Simulation summary

Formula, Symmetry, Theory, Bulk modulus [GPa]
Mg27PoSe26, Fm-3m, r2SCAN meta-GGA, 65
Cu8Ge3, C2/m, r2SCAN+rVV10, 143
MnGa2, P4/mmm, GGA-PBEsol, 118
TiGeO3, R-3, r2SCAN+U+rVV10, 49
YRhSn, P-62m, r2SCAN meta-GGA, 116
PbMgO3, R-3, r2SCAN meta-GGA, 138
Ru3Rh2, P2_1/m, r2SCAN meta-GGA, 310
Sr3GaO, Pm-3m, r2SCAN meta-GGA, 44
CuHgSe2, I-42d, r2SCAN meta-GGA, 62
V8C7, P4_332, r2SCAN meta-GGA, 262
PrTiN2, Pmmn, r2SCAN meta-GGA, 177
Ti4TaC4, C2/m, r2SCAN meta-GGA, 222
Sr3Ag4Si4, Immm, r2SCAN meta-GGA, 64
SrMg9Cu3, C2/m, r2SCAN meta-GGA, 46
Si3Te2S, P-3m1, r2SCAN+rVV10, 59
LaAgZnAs2, P3m1, r2SCAN+rVV10, 77